DFT results

With PBEsol on HSE06 geometries, we obtain for a silver-for-silicon substitution (Ag(Si)) in 4H-SiC (4H polytype, charge -1, spin 1, on the hexagonal site of Si, about C3v symmetry, nucleus: Si with 4 C at 1.83 to 1.89 Å, 1.83 Å from the atom with the most spin, mean of 3 alike) (remark: the isotropic part lacks core polarization) an isotropic ²⁹Si hyperfine coupling a of 6.93 MHz and an axial ²⁹Si hyperfine coupling b (A∥ = a + 2b) of 0.13 MHz. With rev-vdW-DF2, we obtain for the band of the O-H stretch of weakly hydrogen-bonded OH bonded to Si (one mode per cell) at the reacting site before the step O-MoOCl3* + H2S → O-MoOCl2(SH)* + HCl (earlier: MoOCl4 binds at O-H and loses Cl as HCl) on α-cristobalite SiO2(101) with 4.9 single silanols per nm² (1.6 nm² cell) (remark: such values missed their lab check in r2SCAN+rVV10) a harmonic wavenumber of 3670 cm-1. Calculations on the transition state for diffusion of C into the Ni-terminated δ-Ni2Si(100) surface (axes b < a < c, 1.9 C atoms/nm², between its most stable site up to 2.15 Å deep and that 2.15 to 4.3 Å deep) with rev-vdW-DF2 (remark: the saddle leads to a state with a displaced host atom) yield a vibrational frequency of C in the fixed host (lower of two modes across the path) of 522 cm⁻¹ and a vibrational frequency of C in the fixed host (higher of two modes across the path) of 781 cm⁻¹. Calculations on a boron-on-nitrogen antisite defect next to a nitrogen-on-boron antisite defect (B(N)–N(B)) in h-BN (at the measured lattice, charge -1, spin 1/2, about C1 symmetry, nucleus: B with 2 N at 1.44 to 1.49 Å and 1 B at 1.60 Å, with the most spin) with r2SCAN on HSE06 geometries (remark: this charge is never the stable one; in a test radical the isotropic part was over 25% off the all-electron value) yield an isotropic ¹¹B hyperfine coupling a of 16.9 MHz and an axial ¹¹B hyperfine coupling b (A∥ = a + 2b) of 19.9 MHz. Calculations on the reaction tmm* → CH2C(CH)CH2* + H* on Al/Ru-terminated RuAl(110) (tmm: trimethylenemethane) with r2SCAN+rVV10//rev-vdW-DF2 (remark: the same calculation in rev-vdW-DF2 missed its lab check; the slab's lower magnetic state isn't used) yield an activation barrier from the adsorbed reactant of 0.42 eV. Calculations on Mg on Zr's site next to a vacancy of O in monoclinic ZrO2 (space group P21/c) (charge -1, spin 1/2, on the O site with 3 Zr at a mean 2.09 Å, about C1 symmetry, nucleus: Zr with 6 O at 2.05 to 2.26 Å, 3.43 Å from the atom with the most spin) with DFT-HSE06 (remark: hardly checked against measurements for such a metal; much of the isotropic part may be the PAW potential's error; the isotropic part is numerically unsure by about 3 MHz; the orbital term is left out, and may be large; the isotropic part lacks core polarization) yield an isotropic ⁹¹Zr hyperfine coupling a of -51.7 MHz. With RPBE on r2SCAN geometries, we obtain for Sb_i in amorphous W50Si20N30 (initially placed in the largest voids and relaxed, averaged over sites) (remark: not checked against measurements; a learned potential made the glass; an estimate, as the glass settled further at some sites) a solution energy (against bulk Sb) of 1.37 eV. With rev-vdW-DF2, we obtain for the band of the symmetric N-H stretch of NH2 bonded to two Ru (2 modes per cell) at the reacting site after the step N2H4 → NH2* + NH2* (N2H4 dissociates at its N-N bond) on bare (0001)-oriented Ru (slab model with a cell area of 1.0 nm²) (remark: such values missed their lab check in r2SCAN+rVV10; the product may have lower forms) a harmonic wavenumber (intensity-weighted mean) of 3295 cm-1. Calculations on a fluorine-for-oxygen substitution next to a zirconium-for-hafnium substitution (F(O)–Zr(Hf)) in m-HfO2 (ground-state configuration in each charge state) with DFT-HSE06 (remark: the supercell may bias an open shell's anisotropy; its two charges lie on unlike sites or axes; not checked against measurements) yield a transition level above the valence band top at a hydrostatic volume change of -1.5% (0/-1) of 5.658 eV, a transition level above the valence band top at a hydrostatic volume change of +1.5% (0/-1) of 5.589 eV, a transition level above the valence band top at -2% biaxial strain in the (001) plane (0/-1) of 5.807 eV, a transition level above the valence band top at +2% biaxial strain in the (001) plane (0/-1) of 5.470 eV, a transition level above the valence band top at -1% strain under uniaxial stress along [100] (0/-1) of 5.673 eV and a transition level above the valence band top at +1% strain under uniaxial stress along [100] (0/-1) of 5.560 eV. With DFT-r2SCAN, we obtain for decohesion at a (111) layer of gold atoms substituting for iridium in Ir (space group No. 225) (gold sheet concentration 3.91/nm², equivalent to 1 in every 4 primitive planar cells, neutral supercell, split at an interlayer distance of 2.22 Å) (remark: this method missed its lab check) a change in the relaxed work of separation per Au atom (its segregation energy from the crystal to the new surface, negative if it embrittles) of -1.45 eV and a relative change in the relaxed work of separation (from the pure crystal's) of -18.0 %. Calculations on CH3CHCH2(ads) → CH3CHCH(ads) + H(ads) on the Rh(100) surface with RPBE//rev-vdW-DF2 (remark: not checked against measurements) yield a reaction energy (each species adsorbed separately) of -0.05 eV. Calculations on a Si DB backed by three Si atoms near the Si(001)/HfO2 interface (0.7 Å into the Si from interface 2, the lower (001) face of Si against HfO2, total charge 0, reaction: Si-F + H2O → Si-OH + HF) with HISS (remark: one path at one site in one model; an end point may not be fully relaxed; the path dips below its start; the path dips below its end; not checked against measurements) yield a reaction energy (final less initial state) of 0.30 eV.